## titanium disilicide (TiSi2) (space group Fddd, No. 70), random substitution of silicon by sulfur, defect-to-lattice-site ratio 2.9:100, corresponding to 4% of the silicon positions
DFT (PBEsol) results
density of states at the Fermi level: 0.32 states/(eV atom)

## Ti60W15N25 as a non-crystalline solid, structure obtained by quenching the liquid
DFT (PBEsol) results
remark: a learned potential made the glass
density of states at the Fermi level: 0.78 states/(eV atom)

## titanium (Ti) (space group P63/mmc, No. 194), freestanding 0.44-nm-diameter nanowire oriented along the [0001] direction, periodic cell containing 4 atoms
r2SCAN meta-GGA results
remark: a lower magnetic state may have been missed; magnetic here, unlike the bulk, perhaps spuriously; another spin state competes
density of states at the Fermi level: 0.882 states/(eV atom)

## Ru45Al30N25 as a non-crystalline solid, structure obtained by quenching the liquid
DFT (PBEsol) results
remark: its elements have begun to separate, so it may depend on the cell's size; not fully relaxed; a learned potential made the glass
density of states at the Fermi level: 0.56 states/(eV atom)

## Ta2Si (space group I4/mcm), free-standing 0.48 nm diameter [110] nanowire, 10 atoms per repeat, as Ta6Si4
r2SCAN meta-GGA results
remark: magnetic here, unlike the bulk, perhaps spuriously; another spin state competes
density of states at the Fermi level: 0.326 states/(eV atom)

## Ti30Al45N25 as a non-crystalline solid, structure obtained by quenching the liquid
DFT (PBEsol) results
remark: its elements have begun to separate, so it may depend on the cell's size; a learned potential made the glass
density of states at the Fermi level: 0.49 states/(eV atom)

## Mo36Si24O40 as a non-crystalline solid, structure obtained by quenching the liquid
DFT (PBEsol) results
remark: its elements have begun to separate, so it may depend on the cell's size; a learned potential made the glass
density of states at the Fermi level: 0.34 states/(eV atom)

## dizirconium silicide (Zr2Si) (space group I4/mcm, No. 140), Zr lattice sites left vacant at random, 9% of Zr sites or 6.2 defects per 100 total sites, initial magnetic moments parallel
DFT (PBEsol) results
remark: from only one cell; not fully relaxed; relaxed without spin
density of states at the Fermi level: 0.80 states/(eV atom)

## Al3Sc (space group Pm-3m), randomly placed Rh atoms on Al sites, 2.9 per 100 lattice sites, or 4% of the Al sites
LDA on PBEsol geometries results
density of states at the Fermi level: 0.36 states/(eV atom)

## copper dialuminide (CuAl2) (space group I4/mcm, No. 140), random substitution of copper by cobalt, defect-to-lattice-site ratio 11.9:100, corresponding to 36% of the copper positions
DFT (PBEsol) results
density of states at the Fermi level: 0.43 states/(eV atom)

## amorphous Ta45Si30C25, melt-quenched
DFT (PBEsol) results
remark: some light atoms bonded to each other; a learned potential made the glass
density of states at the Fermi level: 0.38 states/(eV atom)

## aluminum (Al) (space group Fm-3m, No. 225), random substitution of aluminum by zinc, 12.0 for every 100 atomic sites of the perfect crystal
DFT (PBEsol) results
density of states at the Fermi level: 0.37 states/(eV atom)

## iridium (Ir) (space group Fm-3m, No. 225), random substitution of iridium by sulfur, 5.8 for every 100 atomic sites of the perfect crystal
r²SCAN on PBEsol geometries results
remark: not fully relaxed
density of states at the Fermi level: 0.85 states/(eV atom)

## NiAl (space group Pm-3m), randomly placed Ag atoms on Al sites, 6.1 per 100 lattice sites, or 12% of the Al sites
r²SCAN on PBEsol geometries results
density of states at the Fermi level: 0.45 states/(eV atom)

## Al3Ni2 (space group P-3m1, No. 164), freestanding 1.08-nm-diameter nanowire oriented along the [2-1-10] direction, modeled as a periodic Al16Ni11 cell of 27 atoms
PBEsol on rescaled r²SCAN geometries results
density of states at the Fermi level: 0.521 states/(eV atom)

## zirconium disilicide (ZrSi2) (space group Cmcm, No. 63), substrate-free layer, 0.99 nm thick, parallel to the (010) plane, atomic layers: 6, termination: Si on Zr (both surfaces), as-cut outer layer spacing: 2.14 Å
RPBE on rescaled r²SCAN geometries results
density of states at the Fermi level: 0.979 states/(eV atom)

## Mo54N36O10 as a non-crystalline solid, structure obtained by quenching the liquid
DFT (PBEsol) results
remark: not fully relaxed; a learned potential made the glass
density of states at the Fermi level: 0.48 states/(eV atom)

## nickel monosilicide (NiSi) (space group Pnma, No. 62), random substitution of nickel by rhodium, defect-to-lattice-site ratio 3.1:100, corresponding to 6% of the nickel positions
DFT (PBEsol) results
density of states at the Fermi level: 0.27 states/(eV atom)

## purple plague (AuAl2) (space group Fm-3m, No. 225), substrate-free layer, 0.8 nm thick, parallel to the (100) plane, 5 atomic layers, symmetric Al termination
PBEsol + non-self-consistent spin-orbit coupling on rescaled r²SCAN geometries results
density of states at the Fermi level: 0.565 states/(eV atom)

## Al3Ti (space group I4/mmm), free-standing 1.02 nm diameter [100] nanowire, D022 structure, 20 atoms per repeat, as Al15Ti5
RPBE on rescaled r²SCAN geometries results
remark: functionals differ widely on its moments
density of states at the Fermi level: 0.589 states/(eV atom)

## hafnium disilicide (HfSi2) (space group Cmcm, No. 63), substrate-free layer, 0.97 nm thick, parallel to the (010) plane, atomic layers: 6, termination: Si on Hf (both surfaces), as-cut outer layer spacing: 2.10 Å
RPBE on rescaled r²SCAN geometries results
density of states at the Fermi level: 0.719 states/(eV atom)

## Ta36Si54C10 as a non-crystalline solid, structure obtained by quenching the liquid
DFT (PBEsol) results
remark: some light atoms bonded to each other; a learned potential made the glass
density of states at the Fermi level: 0.42 states/(eV atom)

## Al3Pd2 (space group P-3m1, No. 164), freestanding 0.49-nm-diameter nanowire oriented along the [2-1-10] direction, modeled as a periodic Al3Pd2 cell of 5 atoms
PBEsol + non-self-consistent spin-orbit coupling on rescaled r²SCAN geometries results
remark: partly reconstructed from the ideal cut
density of states at the Fermi level: 0.355 states/(eV atom)

## zirconium trialuminide (Al3Zr) (space group I4/mmm, No. 139), freestanding 1.15-nm-diameter nanowire oriented along the [100] direction, D0₂₃-type, 24 atoms per period along the axis, Al18Zr6
r2SCAN meta-GGA results
remark: magnetic here, unlike the bulk, perhaps spuriously; functionals differ widely on its moments; another spin state competes
density of states at the Fermi level: 0.478 states/(eV atom)